At the r²SCAN level, Sc$_{6}$MnPd$_{5}$ (Immm) shows a volume of 18.2 Å³/atom.
At the r2SCAN+rVV10 level, Cs$_{2}$SrH$_{2}$F$_{2}$ (I4/mmm) shows a volume of 23.7 Å³/atom.
According to r2SCAN+rVV10, Rb$_{2}$KAcCl$_{6}$ (P2$_{1}$/c) has a volume of 34.6 Å³/atom.
According to r²SCAN, Mg2RhBi (P4/mmm) has a volume of 20.4 Å³/atom.
At the r²SCAN level, Sc$_{2}$Ir$_{12}$P$_{7}$ (P-6) shows a volume of 14.6 Å³/atom.
According to r²SCAN, Ba$_{6}$PtAu$_{2}$ (P2$_{1}$/c) has a volume of 44.4 Å³/atom.
At the r²SCAN level, Ba$_{4}$Cu$_{3}$Si$_{20}$ (Pm-3n) shows a volume of 20.4 Å³/atom.
According to r2SCAN+U, Mn$_{3}$Fe$_{2}$Ti(PO$_{4}$)$_{6}$ (P1) has a volume of 12.0 Å³/atom.